DFT results

| crystal | symmetry | theory | result |
|---|---|---|---|
| CsRbAl2F8 | R-3 | DFT (r2SCAN) | average net Bader charge per Cs atom 0.95 e; average net Bader charge per Rb atom 0.94 e; average net Bader charge per Al atom 2.61 e; average net Bader charge per F atom -0.89 e |
| LaCuP2 | Fmm2 | DFT (r2SCAN) | average net Bader charge per La atom 1.62 e; average net Bader charge per Cu atom 0.20 e; average net Bader charge per P atom -0.91 e |
| Li3CuFe2O6 | C2/m | r2SCAN+U | average net Bader charge per Li atom 0.90 e; average net Bader charge per Cu atom 1.36 e; average net Bader charge per Fe atom 1.88 e; average net Bader charge per O atom -1.31 e |
| Rh2NiMg | P4/mmm | DFT (r2SCAN) | average net Bader charge per Mg atom 1.60 e; average net Bader charge per Ni atom 0.12 e; average net Bader charge per Rh atom -0.86 e |
| ScHfC | Pmmn | DFT (r2SCAN) | average net Bader charge per Sc atom 1.34 e; average net Bader charge per Hf atom 1.02 e; average net Bader charge per C atom -2.36 e |
| MgK2HF3 | Immm | DFT (r2SCAN) | average net Bader charge per K atom 0.87 e; average net Bader charge per Mg atom 1.75 e; average net Bader charge per H atom -0.79 e; average net Bader charge per F atom -0.90 e |
| RuCrV4 | Cmmm | DFT (r2SCAN) | average net Bader charge per V atom 0.48 e; average net Bader charge per Cr atom -0.23 e; average net Bader charge per Ru atom -1.69 e |
| cubic Na3Sb | Fm-3m | r2SCAN+rVV10 | average net Bader charge per Na atom 0.78 e; average net Bader charge per Sb atom -2.33 e |
| HoNd2Tl3S6 | C2/m | r2SCAN+rVV10 | average net Bader charge per Tl atom 0.61 e; average net Bader charge per Nd atom 1.94 e; average net Bader charge per Ho atom 1.95 e; average net Bader charge per S atom -1.28 e |
| MoSrON2 | P1 | DFT (r2SCAN) | average net Bader charge per Sr atom 1.59 e; average net Bader charge per Mo atom 2.39 e; average net Bader charge per O atom -1.28 e; average net Bader charge per N atom -1.35 e |
| InRhSr2N | P4/mmm | DFT (r2SCAN) | average net Bader charge per Sr atom 1.32 e; average net Bader charge per Rh atom -0.31 e; average net Bader charge per In atom -1.03 e; average net Bader charge per N atom -1.30 e |
| NiV2Se4 | C2/m | DFT (r2SCAN) | average net Bader charge per Ni atom 0.68 e; average net Bader charge per V atom 1.35 e; average net Bader charge per Se atom -0.85 e |
| CuNi | P-6m2 | DFT (r2SCAN) | average net Bader charge per Ni atom -0.05 e; average net Bader charge per Cu atom 0.05 e |
| rhombohedral NbLiO3 | R3c | DFT (r2SCAN) | average net Bader charge per Li atom 0.91 e; average net Bader charge per Nb atom 2.87 e; average net Bader charge per O atom -1.26 e |
| K3SbBr6 | P2_1/c | r2SCAN+rVV10 | average net Bader charge per K atom 0.85 e; average net Bader charge per Sb atom 1.46 e; average net Bader charge per Br atom -0.67 e |
| Al3Ta4Y2N3 | C2/c | DFT (r2SCAN) | average net Bader charge per Y atom 1.59 e; average net Bader charge per Ta atom 0.87 e; average net Bader charge per Al atom -0.39 e; average net Bader charge per N atom -1.83 e |
| NiBaSi | Pnma | DFT (r2SCAN) | average net Bader charge per Ba atom 1.23 e; average net Bader charge per Ni atom -0.70 e; average net Bader charge per Si atom -0.53 e |
| CaCu4Ga6 | P-6m2 | DFT (r2SCAN) | average net Bader charge per Ca atom 1.40 e; average net Bader charge per Cu atom -0.43 e; average net Bader charge per Ga atom 0.05 e |
| MoBi2O6 | P4_2/mnm | DFT (r2SCAN) | average net Bader charge per Bi atom 2.05 e; average net Bader charge per Mo atom 2.85 e; average net Bader charge per O atom -1.16 e |
| TlEuI3 | Cmcm | r2SCAN+rVV10 | average net Bader charge per Tl atom 0.63 e; average net Bader charge per Eu atom 1.47 e; average net Bader charge per I atom -0.70 e |
| Bi4O5F2 | P2_1 | DFT (r2SCAN) | average net Bader charge per Bi atom 1.96 e; average net Bader charge per O atom -1.23 e; average net Bader charge per F atom -0.83 e |
| FeBe2Y2Si2O10 | P2_1/c | r2SCAN+U | average net Bader charge per Y atom 2.32 e; average net Bader charge per Be atom 1.76 e; average net Bader charge per Fe atom 1.45 e; average net Bader charge per Si atom 3.32 e; average net Bader charge per O atom -1.62 e |
| GaHgTlF6 | P312 | DFT (r2SCAN) | average net Bader charge per Tl atom 0.94 e; average net Bader charge per Hg atom 1.34 e; average net Bader charge per Ga atom 2.18 e; average net Bader charge per F atom -0.74 e |
| Ag3Na2Br8 | C2/m | r2SCAN+rVV10 | average net Bader charge per Na atom 0.88 e; average net Bader charge per Ag atom 0.65 e; average net Bader charge per Br atom -0.46 e |
| C8H11NO3S2 | P-1 | r2SCAN+rVV10 | average net Bader charge per C atom 0.33 e; average net Bader charge per H atom 0.07 e; average net Bader charge per O atom -1.03 e; average net Bader charge per N atom -0.75 e; average net Bader charge per S atom 0.18 e |
| VZrMg14 | Amm2 | DFT (r2SCAN) | average net Bader charge per Mg atom 0.55 e; average net Bader charge per Zr atom -4.17 e; average net Bader charge per V atom -3.08 e |
| CaCuGe2O6 | P21/c | r2SCAN+U | average net Bader charge per Ca atom 1.66 e; average net Bader charge per Cu atom 1.26 e; average net Bader charge per Ge atom 2.46 e; average net Bader charge per O atom -1.31 e |
| Sc8Te3 | C2/m | DFT (r2SCAN) | average net Bader charge per Sc atom 0.69 e; average net Bader charge per Te atom -1.80 e |
| Zn2AgCu2 | C2/m | DFT (r2SCAN) | average net Bader charge per Cu atom -0.07 e; average net Bader charge per Ag atom -0.31 e; average net Bader charge per Zn atom 0.23 e |
| URb2Si4O12 | P-1 | DFT (r2SCAN) | average net Bader charge per Rb atom 0.90 e; average net Bader charge per U atom 3.08 e; average net Bader charge per Si atom 3.34 e; average net Bader charge per O atom -1.52 e |
| FeIrO4 | P2/c | r2SCAN+U | average net Bader charge per Fe atom 1.95 e; average net Bader charge per Ir atom 2.07 e; average net Bader charge per O atom -1.00 e |
| AlHfSc | P6_3/mmc | DFT (r2SCAN) | average net Bader charge per Sc atom 1.29 e; average net Bader charge per Hf atom 0.33 e; average net Bader charge per Al atom -1.62 e |